Calculated properties

Formula & Symmetry & System & Functional & Average electron effective mass [m₀] \\
\hline
PbS$_2$Sn & Amm2 & +1% equibiaxial strain in (001) & r2SCAN+rVV10 & 0.22 \\
SrSbS4 & P-1 & +1.5% biaxial strain in the (001) plane & DFT-PBEsol & 0.44 \\
PbBiPO6 & P312 & - & DFT-PBEsol & 0.32 \\
ordered Sn$_{0.625}$Ge$_{0.375}$O & I4mm & using the Pb$_5$Ge$_3$O$_8$ cell parameters & DFT (LDA) & 0.36 \\
ClGeH$_3$ & Cmc2$_1$ & +2% equibiaxial strain in (001) & HLE17 & 0.78 \\
In4Al3N7 & R3m & - & DFT-r2SCAN & 0.19 \\
Rb2KI3Br6 & No. 12 & - & DFT-HSE06 & 0.77 \\
C$_2$H$_4$N$_2$O$_2$ & P2$_1$/c & - & rVV10 & 1.31 \\